Calculated properties

[rev-vdW-DF2//r2SCAN+rVV10] low-cristobalite SiO2(101) with 4.9 single silanol groups per square nanometre, reaction O-Ge(OMe)3* + Sb(SiMe3)3 → O-Ge(OMe)2(Sb(SiMe3)2)* + SiMe3(OMe) (ligand swap with a co-reactant; following O-H* + Ge(OMe)4 → O-Ge(OMe)3* + MeOH; the grafted Ge is bonded to one O of the surface), 1.63 nm² supercell (remark: not checked against measurements): activation barrier (from the adsorbed state) = 0.72 eV, transition-state energy (relative to the separated reactants) = 0.06 eV, reverse barrier (from the adsorbed products) = 1.80 eV, overall barrier (largest rise from any state to a later one, desorption included) = 0.72 eV
[ωB97M-V//r2SCAN+rVV10] amorphous InGaZnO4 surface with an OH density of 6.9 nm⁻², etch step *Zn + *OH + HF(g) + NH3(g) → *Zn-F + H2O(g) + NH3(g) (HF turning OH into H2O, with NH3 as the proton's relay, with its F going to Zn), 1.16 nm² supercell (remark: not checked against measurements; a higher saddle may lie on the way; one patch of a glass that a learned potential made; the saddle covers only a later part of the step; the surface is metastable, as it has a lower form): activation barrier (from the start of the path) = 0.08 eV, transition-state energy (relative to the separated reactants) = -1.55 eV
[RPBE//r2SCAN+rVV10] dimerized Ge(100)-(2×1), θ(H) = 1 ML, one H on every dimer atom, reaction Ge-H* + SiH2(NEt2)2 → Ge-SiH2(NEt2)* + HNEt2 (ligand exchange on a hydrogen-ended surface), 1.28 nm² supercell (remark: not checked against measurements; a lower path may exist): activation barrier (from the adsorbed state) = 0.51 eV, transition-state energy (relative to the separated reactants) = 1.08 eV, reverse barrier (from the adsorbed products) = 0.61 eV, overall barrier (largest rise from any state to a later one, desorption included) = 1.08 eV
[r2SCAN+rVV10] Si(110), with one F on each top Si atom, etch step Br(g) → Br (on the site's own Si), with the surface's Si-Si parted (the first reaction of Br• near the Si-Si chain bond of (*Si)(*SiF)SiF2; once the site has reacted with 1 F2), 1.25 nm² cell (remark: this method missed its lab check on barriers; another bond may react more easily; no saddle was found; semilocal DFT tends to lower or remove radicals' barriers): activation barrier (from the start of the path) = 0.00 eV
[r2SCAN+rVV10] MgO (100) surface, no adsorbates, ligand transfer O* + SOF2 → O-SOF* + F*, which hands F to a top Mg atom (originally bonded to 5 O), 1.41 nm² supercell (remark: not checked against measurements; other bonds change too; the saddle may be that of another motion): activation barrier (from the adsorbed state) = 1.53 eV, transition-state energy (relative to the separated reactants) = -0.24 eV
[HSE06-D3(BJ)//r2SCAN+rVV10] ZnF2(110), ligand transfer F* + NbCl5 → Cl* + NbFCl4, which hands Cl to a top Zn atom (originally bonded to 5 F), 1.65 nm² supercell (remark: r2SCAN+rVV10 missed its lab check on barriers; a higher saddle may lie on the way; a lower path may exist; the saddle may be that of another motion): activation barrier (from the adsorbed state) = 0.65 eV, transition-state energy (relative to the separated reactants) = -0.96 eV, reverse barrier (from the adsorbed products) = 0.68 eV
[r2SCAN+rVV10] Si0.5Ge0.5(100), with OH on each dimer's Si and H on its Ge, on alternate sides of the row, etch step (*GeH)(*Si)2Si(OH) + HBr(g) → (*GeH)(*Si)2SiBr + H2O(g) (HBr replacing OH), at the Si that starts bonded to O at 1.66, Si at 2.35, Si at 2.36 and Ge at 2.47 Å, whose 1.66 Å bond breaks, 1.22 nm² cell (remark: this method missed its lab check on barriers; one random arrangement of the alloy): activation barrier (from the adsorbed state) = 0.65 eV, transition-state energy (relative to the separated reactants) = 0.19 eV, reverse barrier (from the adsorbed products) = 0.90 eV
[HSE06-D3(BJ)//r2SCAN+rVV10] LiF(100), ligand transfer F* + ZrCl4 → Cl* + ZrFCl3, which hands Cl to a top Li atom (originally bonded to 5 F), 1.18 nm² cell (remark: r2SCAN+rVV10 missed its lab check on barriers; no saddle was found): activation barrier (from the adsorbed state) = 1.27 eV
[r2SCAN+rVV10] clean (001) facet of m-WO3, etch step ClF3(g) → ClF (on 1 O) + 2 F (each on 1 W) (ClF3 breaking its Cl-F bond), 1.08 nm² supercell (remark: not checked against measurements; the saddle covers only part of the step; the saddle may be that of another motion): activation barrier (from the adsorbed state) = 0.67 eV, transition-state energy (relative to the separated reactants) = -0.45 eV, reverse barrier = 1.48 eV
[r2SCAN+rVV10] bare GaSb(110), etch step *GaBr + HBr(g) → *GaBr-Br + H (on 1 Sb), where Br is shared with Ga (HBr splitting its H-Br bond; once the site has reacted with 1 HBr), 1.58 nm² cell (remark: not checked against measurements; a barrierless path may exist; a higher saddle may lie on the way; the molecule first splits at other atoms; the saddle covers only a later part of the step): activation barrier (from the start of the path) = 0.91 eV, transition-state energy (relative to the separated reactants) = -0.25 eV
[r2SCAN+rVV10] clean platinum (111) surface, reaction GaMe3 → GaMe2* + Me* (dissociative adsorption), 1.07 nm² supercell (remark: this method missed its lab check on barriers; no saddle was found): activation barrier (from the start of the path) = 0.00 eV
[RPBE//r2SCAN+rVV10] OH-covered bixbyite In2O3(111), bridging OH site density 3.4 per nm², reaction O-H* + InEt2(hmds) → O-InEt2* + SiMe3(NHSiMe3) (first ligand exchange; hmds = bis(trimethylsilyl)amido), 1.78 nm² supercell (remark: r2SCAN+rVV10 missed its lab check on barriers): activation barrier (from the adsorbed state) = 0.24 eV, transition-state energy (relative to the separated reactants) = 0.59 eV, reverse barrier (from the adsorbed products) = 0.36 eV
[PBE0-D3(BJ) on r2SCAN+rVV10 geometries] amorphous phase of Al3O3N, reaction Al-O + NH3 → Al-NH2 + H-O of one molecule with one Al-O bond, at one 1.78 Å bond picked for a low transition state and for a low product, with the attacked Al bonded to 4 O and 1 N, and the leaving O to 3 Al at angles of 131° and 134° to the bond (remark: barely checked against measurements; a learned potential made the glass; other bonds change too; probably about 0.2 eV too low, to judge by coupled cluster on molecules; the search is unsure in glasses with a metal; includes the molecule's move from another atom, where it may react more easily; the attacked bond doesn't fully break): activation barrier (from the molecule's lowest state beside the bond) = 0.71 eV
[PBE0-D3(BJ) on r2SCAN+rVV10 geometries] amorphous phase of Nb2O5, reaction Nb-O + HF → Nb-F + H-O of one molecule with one Nb-O bond, one typical bond, r = 1.9 Å, θ(Nb–O–Nb) = 106°/131° to it, nearest neighbors of attacked Nb: 6 O, of leaving O: 3 Nb (remark: barely checked against measurements; a learned potential made the glass; other bonds change too; probably about 0.2 eV too low, to judge by coupled cluster on molecules; the search is unsure in glasses with a metal; includes the molecule's move from another atom, where it may react more easily; the attacked bond doesn't fully break): activation barrier (from the molecule's lowest state beside the bond) = 0.66 eV
[PBE0-D3(BJ) on r2SCAN+rVV10 geometries] hydrogenated amorphous silicon, with 10% H (modelled as H12Si108), reaction Si-H + CH3OH → Si-OCH3 + H2 of one molecule with one Si-H bond, at the bond with the lowest transition state found (remark: barely checked against measurements; a learned potential made the glass; probably about 0.2 eV too low, to judge by coupled cluster on molecules): activation barrier (from the molecule's lowest state beside the bond) = 1.44 eV
[RPBE//r2SCAN+rVV10] SnF4(001), ligand transfer F* + GeCl4 → Cl* + GeFCl3, which hands Cl to a top Sn atom (originally bonded to 6 F), 1.65 nm² supercell (remark: r2SCAN+rVV10 missed its lab check on barriers): activation barrier (from the adsorbed state) = 1.10 eV, transition-state energy (relative to the separated reactants) = 1.58 eV, reverse barrier (from the adsorbed products) = 1.36 eV, overall barrier (largest rise from any state to a later one, desorption included) = 1.58 eV
[HSE06-D3(BJ)//r2SCAN+rVV10] bare β-Si3N4(0001), reaction ZrCp(NMe2)3 → Zr(C5H5)(NMe2)2* + NMe2* (dissociative adsorption), cell area 1.50 nm² (remark: r2SCAN+rVV10 missed its lab check on barriers): activation barrier (from the adsorbed state) = 1.22 eV, transition-state energy (relative to the separated reactants) = -5.74 eV, reverse barrier = 0.40 eV
[RPBE//r2SCAN+rVV10] clean gold (111) surface, reaction TiCl4 → TiCl3* + Cl* (dissociative adsorption), 1.16 nm² supercell (remark: r2SCAN+rVV10 missed its lab check on barriers): activation barrier (from the adsorbed state) = 1.25 eV, transition-state energy (relative to the separated reactants) = 1.70 eV, reverse barrier = 0.12 eV, overall barrier (largest rise from any state to a later one) = 1.70 eV
[HSE06-D3(BJ)//r2SCAN+rVV10] anatase TiO2(101), bare, reaction H2O → OH* + H* (dissociative adsorption), cell area 1.16 nm² (remark: r2SCAN+rVV10 missed its lab check on barriers): activation barrier (from the adsorbed state) = 0.74 eV, transition-state energy (relative to the separated reactants) = -0.19 eV, reverse barrier = 0.34 eV
[ωB97M-V//r2SCAN+rVV10] adsorbate-free, TiO2-terminated (001) slab of tetragonal SrTiO3, etch step *OH + *OH → *O + H2O(g) (H2O forming from OH and a neighbouring OH; once the site has reacted with 2 HCl), 1.21 nm² supercell (remark: not checked against measurements; the initial surface may have a lower form): activation barrier = 1.00 eV, reverse barrier (from the adsorbed products) = 0.22 eV
[RPBE//r2SCAN+rVV10] hydroxylated hexagonal La2O3(0001) surface with 10.0 OH/nm², reaction O-H* + ZnEt2 → O-ZnEt* + C2H6 (first ligand exchange), 1.20 nm² supercell (remark: r2SCAN+rVV10 missed its lab check on barriers): activation barrier (from the adsorbed state) = 0.65 eV, transition-state energy (relative to the separated reactants) = 1.13 eV, reverse barrier (from the adsorbed products) = 1.85 eV, overall barrier (largest rise from any state to a later one, desorption included) = 1.13 eV
[r2SCAN+rVV10] CoCl2(10-14) + 1 CoCl2 unit, ligand transfer Cl* + Hhfac → hfac* + HCl, which hands hfac to the added Co atom (originally bonded to 4 Cl), 1.49 nm² supercell (remark: this method missed its lab check on barriers; a higher saddle may lie on the way): activation barrier (from the adsorbed state) = 0.64 eV, transition-state energy (relative to the separated reactants) = -0.55 eV, reverse barrier (from the adsorbed products) = 0.45 eV, overall barrier (largest rise from any state to a later one, desorption included) = 0.64 eV
[HSE06-D3(BJ)//r2SCAN+rVV10] β2(2×4) GaAs (001) slab with an otherwise bare surface, reaction PH3(g) + Cl* → PH2* + HCl(g) (exchange with a surface group; the molecule's H atom bonds to the surface group's Cl atom, and the rest of the molecule stays on the surface) at a surface Ga atom at the trench's edge, H on an adjacent As, 2.55 nm² surface cell (remark: not checked against measurements; a higher saddle may lie on the way; the barrier may be largely the molecule's release from another site): activation barrier (from the adsorbed state) = 2.16 eV, transition-state energy (relative to the separated reactants) = 1.06 eV, reverse barrier (from the adsorbed products) = 0.46 eV
[HSE06-D3(BJ)//r2SCAN+rVV10] otherwise Cl-covered Ge(001)-2×1, reaction Cl* + H* → HCl(g) (recombinative desorption) at the two atoms of one dimer (Ge-Cl and Sn-H), 2.56 nm² cell (remark: r2SCAN+rVV10 missed its lab check on barriers): activation barrier = 1.47 eV, reverse barrier (from the adsorbed products) = 0.68 eV, overall barrier (largest rise from any state to a later one, desorption included) = 1.48 eV